DFT results

We ran r2SCAN+rVV10 on the Fe monomer at an A step (square microfacet) on Pd(111) (remark: this method missed its lab check on metal adatoms; the adatom is metastable, as it's lower once it enters or rearranges the surface; the slab's magnetism may be an artefact) and found that its E_ads at the step foot (vs. free atom, negative = bound) is -5.152 eV.
We ran HSE06-D3(BJ)//r2SCAN+rVV10 on the reaction O-SiH2(NEt2)* + H2O2 → O-SiH2(OOH)* + HNEt2 (co-reactant's ligand exchange; following O-H* + SiH2(NEt2)2 → O-SiH2(NEt2)* + HNEt2; the grafted Si is bonded to one O of the surface) on α-cristobalite SiO2(101) with 4.9 single silanols per nm² (1.63 nm² cell) (remark: other bonds change too) and found that its calculated band gap of the thin slab after the reaction step (surface states included, any gas-phase product removed) is 7.14 eV, its highest occupied level of the slab relative to the vacuum level after the reaction and removal of any gaseous product is -8.51 eV and its E_LUMO − E_vac of the slab after reaction, with any gaseous byproduct removed is -1.38 eV.
We ran r2SCAN+rVV10 on ZnEt2 adsorbed on hydroxylated rutile SnO2(110), with 4.7 terminal OH and 4.7 bridging OH per nm² (coverage 0.78 per nm², intact) (remark: the gap nearly closes, so it's sensitive to the cell and method; at best metastable, as a reacted form is lower in r2SCAN+rVV10) and found that its shortest non-bonded adsorbate Zn to surface O distance is 2.60 Å and its largest change in zinc-carbon bond length on adsorption is 0.013 Å.
When the reaction Rh(cod)(Cp)* → Rh(cyclo[CCHCHCHCH])(cod)* + H* on Rh(211) precovered with 1.1 (Cp) per nm² (1.78 nm² cell, cod: 1,5-cyclooctadiene) is calculated with optB88-vdW//rev-vdW-DF2 (remark: the same calculation in rev-vdW-DF2 missed its lab check on clean surfaces' barriers), the ETS relative to the gas-phase reactant is -1.88 eV and the transition-state energy relative to that on the clean surface, both referenced to the gas phase is 0.57 eV.
We ran r2SCAN+rVV10 on the band of the Si-H stretch of SiH bonded to three Si (4 modes per cell) at the reacting site before the step Si-H* + Hf(OMe)4 → Si-Hf(OMe)3* + MeOH on Si(100)-(2×1), with one H on each dimer atom (1.2 nm² cell) (remark: not checked against measurements) and found that its IR intensity per cell with the field normal to the surface is 71 km/mol.
When the band of the Hf-Cl stretch of Cl bonded to Hf (one mode per cell) at the reacting site after the step HfCl3* → HfCl2* + Cl* (earlier: HfCl4 dissociates at its bond to Cl) on bare monoclinic HfO2(-111) (1.3 nm² cell) is calculated with rev-vdW-DF2 (remark: not checked against measurements; the product may have lower forms; less sure, as it couples to atoms that were held), the IR intensity per cell with the field normal to the surface is 51 km/mol.
We ran B3LYP-D4/C-PCM on the second intermediate in the aqueous cleavage of the Si-C bond of SiF3-CH2Cl (a cluster model of a low-k film, as made or after a plasma) by F⁻ (3 further explicit waters, etchant at 1 mol/L, associative path; at this point: adduct) and found that its silicon–carbon separation along the bond to the leaving group is 1.946 Å, its Si–O distance to the incoming group is 1.941 Å and its angle between the newly formed bond and the leaving-group bond is 93 °.
When the reaction Ge-O + HBr → Ge-Br + H-O of one molecule with one Ge-O bond in vitreous GeO2 (at one 1.74 Å bond picked as typical, with the attacked Ge bonded to 4 O, and the leaving O to 2 Ge at an angle of 127° to the bond, at the transition state) is calculated with r2SCAN+rVV10 (remark: a learned potential made the glass; the attacked bond doesn't fully break; a higher saddle may lie on the way), the Bader charge on the attacked Ge atom is 2.40 e, the net atomic charge of the leaving O from Bader analysis is -1.26 e, the q_Bader(Br of the molecule) is -0.57 e and the transferred-H Bader charge is 0.68 e.
When the N–P complex (N_O–P_Si) in hafnon (hafnium silicate) (charge +1, spin 1/2, about Cs symmetry, nucleus: O with 1 P at 1.54 Å and 2 Hf at 2.18 to 2.42 Å, 2.42 Å from the atom with the most spin) is calculated with DD-PBE0 on HSE06 geometries, the ¹⁷O Fermi contact term is 0.40 MHz, the uniaxial hyperfine constant b of the oxygen-17 nucleus (A∥ = a + 2b) is -3.49 MHz, the nuclear quadrupole coupling constant of ¹⁷O is -5.42 MHz and the spin-up minus spin-down electron count in the atom's Voronoi cell is 0.018 electrons.
When bare InP(110) following chlorine adsorption, 5.4 × 10¹⁴ cm⁻² Cl added (1.47 nm² cell) is calculated with r2SCAN+rVV10 (remark: a rebuilt layer, which a real surface needn't reach), the mean atoms-in-molecules (AIM) charge by Bader partitioning for added Cl with In coordination number 2 is -0.62 e and the average Cl-In distance for added Cl with 2 bonded In neighbors is 2.557 Å.
When a Ga atom (bonded to 4 O; 2.79 Å from the defect) at an O vacancy holding two H (charge +2; as one H on metal and a hydroxyl; the missing O was bonded to 3 Ga; nearest metals Ga at 1.9 Å, Ga at 2.0 Å, Ga at 2.1 Å, Zn at 3.0 Å and Ga at 3.1 Å) in Ga-Zn-O in the amorphous phase (Ga:Zn at. ratio 5:1) is calculated with LAK on r2SCAN geometries (remark: such values missed their lab check; a learned potential made the glass), the ⁷¹Ga QCC (C_Q) is 14.1 MHz.
We ran rev-vdW-DF2 on SiH3CH3 adsorbed on Si-terminated MnP-type RhSi(011) (axes b < a < c) precovered with 8.8 CH3 per nm² (1.58 nm² cell) (remark: this method missed its lab check on clean surfaces; the layer rearranges into a lower form than its reference; the search may have missed a lower arrangement of the layer) and found that its adsorption energy E_ads (negative = bound) is -0.24 eV.
When the N–vacancy complex (N_O–V_Al) in theta-aluminum oxide (charge 0, spin 1, on the Al site with 4 O at a mean 1.77 Å and the O site with 3 Al at a mean 1.83 Å, about Cs symmetry, nucleus: Al with 4 O at 1.76 to 1.84 Å and 1 N at 2.30 Å, 2.3 Å from the atom with the most spin, mean of 2 alike) is calculated with HSE06 hybrid DFT, the ²⁷Al quadrupolar coupling constant is 6.62 MHz, the electric field gradient asymmetry parameter is 0.70, the spin-up minus spin-down electron count in the atom's Voronoi cell is 0.012 electrons, the s-orbital spin population in the atom's PAW sphere is -0.001 electrons, the integrated p spin density inside the atomic PAW sphere is 0.002 electrons and the atomic d spin population ρd (PAW sphere) is 0.004 electrons.
When the reaction O-H* + O-AlMeCl* → (O)2AlCl* + CH4 (later ligand exchange; following O-H* + AlMe2Cl → O-AlMeCl* + CH4; the grafted Al is bonded to one O and two OH of the surface) on amorphous Ta2O5 with 4.7 OH per nm² (1.27 nm² cell) is calculated with rev-vdW-DF2//r2SCAN+rVV10 (remark: not checked against measurements; one patch of a glass that a learned potential made), the ΔE to the non-interacting products (reaction energy) is -0.30 eV, the best-site reaction energy, products separated is -0.55 eV, the reaction energy to the adsorbed products, before desorption is -0.47 eV and the E_des of the gaseous product is 0.17 eV.
When the oxidative addition Pt(CH2CHCH2)2(g) + HCl(g) → PtH(CH2CHCH2)2Cl(g) is calculated with ωB97X-D3(BJ) (remark: a species has a lower, rearranged form), the partial charge on the product's platinum atom (Hirshfeld scheme) is 0.45 e.
We ran HSE06 on r2SCAN+rVV10 geometries on polar orthorhombic (Pca21) ZrO2 with La on 6.25% of the cation sites and compensating vacancies on 1.56% of the O sites (clamped to the polar phase's (111) plane at -1% biaxial strain, in its own lowest orientation, one quasi-random Zr30La2O63 cell) (remark: not checked against measurements) and found that its calculated VBM–CBM gap (counting any defect levels) is 4.90 eV.
We ran rev-vdW-DF2 on C diffusion in bulk Mo (remark: the same calculation in r2SCAN missed its lab check) and found that its Q (formation + migration) is 1.26 eV.
When the second transition state in the aqueous cleavage of the B-N bond of B(NH2)2-NHB(NH2)2 (a cluster model of boron nitride) by water (3 further explicit waters, in pure water, associative path; at this point: H transfer) is calculated with B3LYP-D4/C-PCM, the boron–nitrogen separation along the bond to the leaving group is 1.573 Å and the magnitude of the unstable-mode frequency is 1029 1/cm.
When [Ni(C2H4NO2)3]⁻(aq) (octahedral, triplet, ligand bound by 3 amine N and 3 carboxyl O; ligand, in any protonation state: glycinate) is calculated with B3LYP-D4/C-PCM with no outer waters, the maximum harmonic vibrational wavenumber is 3567 1/cm.
We ran HSE06 ΔSCF on r2SCAN geometries on an O atom (neighbours Ga at 1.91 Å (which has 4 O), Zn at 1.96 Å (4 O), Zn at 1.99 Å (4 O), Ga at 2.06 Å (4 O); 2.86 Å from the defect) at interstitial H (charge -1; as H on metal; nearest metals Ga at 1.6 Å, Zn at 2.1 Å, Ga at 2.3 Å, Ga at 2.9 Å and Ga at 3.1 Å) in Ga-Zn-O in the amorphous phase (Ga:Zn at. ratio 2:1) (remark: not checked against measurements; a learned potential made the glass; usually not the lowest form at this charge; includes a lasting rearrangement of the glass; without the cell's charged background, about 0.2 eV higher per unit of positive charge) and found that its O 1s core-level binding energy shift relative to the O average in the defect-free film is -0.11 eV.
When the C–C complex (C_O–C_O) in beta-gallium(III) oxide (charge +1, spin 1/2, on the O site with 3 Ga at a mean 1.91 Å and the O site with 3 Ga at a mean 1.91 Å, about Ci symmetry, nucleus: Ga with 3 O at 1.81 to 1.87 Å and 1 C at 1.97 Å, 1.97 Å from the atom with the most spin, mean of 2 alike) is calculated with DD-PBE0 on HSE06 geometries (remark: the isotropic part lacks core polarization), the isotropic hyperfine parameter a(⁶⁹Ga) is 687 MHz and the dipolar hyperfine coupling T(⁶⁹Ga) (A∥ = A_iso + 2T) is 36.5 MHz.
When an N atom (bonded to H and 2 Si, and to La of the surface) of intact adsorbed SiMe3(NHSiMe3) on clean (0001) surface of hexagonal La2O3 (coverage 0.83 per nm²) is calculated with PBEsol ΔSCF on r2SCAN+rVV10 geometries (remark: its lab check passed, but had no case like this; a little less sure, as it converged slowly), the N 1s BE (vs. E_vac of the adsorbate-free surface, one-point calibration to experiment) is 402.73 eV.
When atomic carbon adsorbed on ZrAl3(110) (D0_23 structure, Al termination) (1.47 nm² cell) is calculated with r2SCAN+rVV10//rev-vdW-DF2 (remark: not checked against measurements), the average formation energy per adsorbate at a coverage of 0.7 nm⁻², relative to gas-phase CH4 and H2 is 2.17 eV.
We ran GGA-PBEsol on substitutional Re on the Au site at the 1/2⟨110⟩ 60° dislocation in gold (Au) in Fm-3m, No. 225 (Burgers vector 1/2⟨110⟩, line along ⟨110⟩, glide plane (111), one defect per 8.7 Å of line) and found that its shortest bond length of Re at the dislocation core is 2.73 Å, its q_Löwdin(Re) at the dislocation core is -0.25 e, its distance of the lowest-energy site from the dislocation core centre is 5.8 Å and its ΔV/V (Voronoi) of its most favorable site in the clean core is -1.2 %.
When an O atom (bonded to 1 Ga and 2 Zn; to 1 Ga and 3 Zn without the defect; 2.85 Å from the defect) at interstitial H (charge -1; as H on metal; nearest metals Zn at 1.7 Å, Zn at 1.8 Å, Zn at 2.3 Å, Zn at 2.4 Å and Zn at 2.7 Å) in Ga-Zn-O in the amorphous phase (Ga:Zn at. ratio 1:1) is calculated with LAK on r2SCAN geometries (remark: such values missed their lab check; a learned potential made the glass; usually not the lowest form at this charge; includes a lasting rearrangement of the glass), the ¹⁷O quadrupolar coupling constant C_Q is -3.43 MHz.
When an O atom (bonded to 3 In and 1 Ga; 3.29 Å from the defect) at an O vacancy holding one H (charge +1; as H on metal; the missing O was bonded to 3 In and 1 Zn; nearest metals In at 2.2 Å, In at 2.3 Å, Zn at 2.5 Å, In at 2.6 Å and Ga at 3.3 Å) in amorphous mixed oxide of indium, gallium and zinc in the atomic proportions 4:1:1 is calculated with LAK on r2SCAN geometries (remark: such values missed their lab check; a learned potential made the glass; the sign means little, as η is near 1), the ¹⁷O quadrupolar coupling constant C_Q is -1.95 MHz.
When interstitial Ag in CaF2 in Fm-3m (in the lowest form on its migration path) is calculated with r2SCAN meta-GGA (remark: the supercell may bias an open shell's anisotropy; not checked against measurements), the triply degenerate eigenvalue of the elastic dipole tensor (q = 0, > 0 for dilatation of the crystal) is 13.7 eV.
We ran PBEsol on r2SCAN+rVV10 geometries on (111)-oriented polar orthorhombic HfO2 (space group Pca2_1) between short-circuited (0001)-oriented ruthenium electrodes (6 cation planes thick, hcp Ru strained to fit the film, abrupt single-domain model, polarization counted from cubic fluorite, polarized from bottom to top, with one O vacancy just under cation plane 3 from the bottom (by its place in the cubic fluorite), on a site that is fourfold in the bulk, one per 45 Å², neutral cell) (remark: not checked against measurements) and found that its defect formation energy of the vacancy (chemical potential from O2 at 0 K, no correction applied) is 6.20 eV.
When the reaction OH* + AcOH → OAc* + H2O (surface group's replacement) on OH-covered wurtzite ZnO(0001) with 5.6 bridging OH groups per nm² (1.08 nm² cell) is calculated with RPBE//r2SCAN+rVV10 (remark: not checked against measurements; no saddle was found; the polar slab has an unscreened field; the product isn't quite the equation's), the ΔE‡_overall, largest rise from any state to a subsequent one, desorption step included is 0.65 eV.
When HfO2 with the monoclinic P21/c structure and dual cation substitution by Y (9.38%) and V (9.38%) (stress-free, one quasi-random Hf26Y3V3O64 cell) is calculated with DFT-LDA, the one third of the trace of the static dielectric tensor at fixed strain is 22.6, the minimum principal value of the static relative permittivity tensor at fixed strain is 17.5, the ε2^S (static, ε1^S ≤ ε2^S ≤ ε3^S, principal values) is 24.3 and the highest principal static relative permittivity at constant strain is 25.9.
When a short-circuited Pt(111)/wurtzite Al0.67Sc0.33N(0001)/Pt(111) capacitor (8 cation planes thick, ordered alloy with zigzag chains of the rarer cation, fcc Pt strained to fit the film, abrupt single-domain model, with W in place of the metal of the electrode's first plane at its top interface, polarized toward the top interface, planes counted from the interface that the polarization points away from) is calculated with r2SCAN+rVV10 (remark: not checked against measurements; an electrode reconstructed), the local density of states at the Fermi energy in cation plane 1 is 0.019 per eV per cation, the local density of states at the Fermi energy in cation plane 2 is 0.0027 per eV per cation, the local density of states at the Fermi energy in cation plane 3 is 0.00030 per eV per cation, the local density of states at the Fermi energy in cation plane 4 is 7.6e-05 per eV per cation, the local density of states at the Fermi energy in cation plane 5 is 0.00016 per eV per cation and the local density of states at the Fermi energy in cation plane 6 is 0.00076 per eV per cation.
We ran r2SCAN meta-GGA on an O atom (bonded to 2 In and 2 Ga; 3.97 Å from the defect) at interstitial H (charge -1; as H on metal; nearest metals Zn at 1.7 Å, Zn at 2.0 Å, In at 2.4 Å, In at 2.8 Å and Ga at 3.6 Å) in amorphous mixed oxide of indium, gallium and zinc in the atomic proportions 2:3:1 (remark: not checked against measurements; a learned potential made the glass; usually not the lowest form at this charge; includes a lasting rearrangement of the glass; without the cell's charged background, about 0.2 eV higher per unit of positive charge; with the core hole its sign may differ) and found that its O 1s binding energy shift without final-state effects, relative to the O average in the defect-free film is 0.17 eV and its initial-state O 1s core-level shift (CLS) from the same atom's binding energy in the pristine structure is 0.00 eV.